oxygen-vacancy–fluorine complex near the interface of an amorphous Al2O3 film on amorphous SiO2 (distance from interface 1 into the amorphous Al2O3: 0.6 Å) was studied in r2SCAN meta-GGA (remark: one site in one model; a lower structure may be missing; includes a wider rearrangement of the stack; an unsure charge correction; not checked against measurements), where its binding energy (positive if bound) relative to interstitial F 4.7 Å into the amorphous SiO2, Fermi level at the VBM of amorphous Al2O3 equals 3.34 eV.